Computed values

formula, case, theory, remark, "H_rel (298 K, separated reactants as zero) [kJ/mol]"
entrance-channel complex of the gas-phase SiCl3(CH2CH2CH3) + Si(NH2)3 → SiCl2(CH2CH2CH3) + SiCl(NH2)3 reaction, "doublet; second reactant: a molecular model of a K centre, which is a threefold Si with an unpaired electron; surface modeled: silicon nitride", PBE0-D3(BJ)//ωB97X-D3(BJ), not checked against measurements, -21.3
product complex for the gas-phase abstraction reaction TaBr5 + CH3 → TaBr4 + CH3Br, total electron spin 1/2, PBE0-D3(BJ)//ωB97X-D3(BJ), not checked against measurements; strong spin-orbit coupling is left out, -55.5
reactant-complex minimum on the gas-phase potential energy surface for the oxidative addition Co(CO)2(NO) + SiH2Cl2 → CoH(SiHCl2)(CO)2(NO), singlet spin state, PBE0-D3(BJ)//ωB97X-D3(BJ), not checked against measurements; spin-contaminated, -42.3
reactant complex of the gas-phase ligand exchange Mo(CH2CHCH2)Cp(CO)2 + Al(CH3)3 → Mo(CH2CHCH2)(CH3)(CO)2 + Al(CH3)2Cp, singlet spin state, r2SCAN-D4//ωB97X-D3(BJ), not checked against measurements, -54.4
the reactant complex of the gas-phase protolysis Zn(C2H5)2 + N2H4 → Zn(NH2NH)(C2H5) + C2H6, singlet, r2SCAN-D4//ωB97X-D3(BJ), not checked against measurements, -44.5
NbCl5···CH3 pre-reaction complex for gas-phase abstraction leading to NbCl4 + CH3Cl, total electron spin 1/2, ωB97M-V//ωB97X-D3(BJ), not checked against measurements, -21.3
MoOF4···cyclo[CH2SiH2CH2SiH2] reactant complex leading to MoO(CH2SiH2CH2SiH2F)F3 in the gas phase, singlet; second reactant: a molecular model of a carbosilane ring of two Si; surface modeled: a low-k organosilicate, ωB97M-V//ωB97X-D3(BJ), not checked against measurements, -25.4
InF2I···AlFI2 product complex formed by gas-phase ligand exchange between InF3 and AlI3, singlet spin state, PW6B95-D3(BJ)//ωB97X-D3(BJ), not checked against measurements, -349.7